monoclinic TaHS2 [No. 8] by r2SCAN+D3 -> magnetic moment 0.00 μB per atom
orthorhombic Rb2LiScP2 [No. 72] by HSEsol -> magnetic moment 0.00 μB per atom